Computed values

LiRhTe2 (P-3m1) was studied in DFT-PBEsol, where its N(E) within ~0.2 eV of EF equals 0.318 states/eV per atom, its mean Fermi speed equals 3.970 10⁵ m/s, its Voigt–Reuss–Hill shear modulus equals 33.47 GPa, its Young's modulus (Voigt–Reuss–Hill average) equals 83.51 GPa, its elastic stiffness coefficient c11 equals 135.7 GPa and its elastic stiffness coefficient c12 equals 54.48 GPa.
Within DFT-r2SCAN, IrRu3 (Cmmm) is found to have a N(E) within ~0.2 eV of EF of 0.894 states/eV per atom, a mean Fermi speed of 6.762 10⁵ m/s, an unscreened plasma energy averaged over polarisation directions of 9.758 eV and a direction-averaged ρλ of 4.251 10⁻¹⁶ Ω m².
Within OFR2, CGe4Si (P3m1) (uniaxial [1-100] strain of +0.75%) is found to have a N(E) within ~0.2 eV of EF of 0.078 states/eV per atom.
Within r2SCAN+rVV10, Ir3LaPt2 (P6/mmm) (lattice parameters set to LaIr3Ni2 values) is found to have a N(E) within ~0.2 eV of EF of 0.655 states/eV per atom.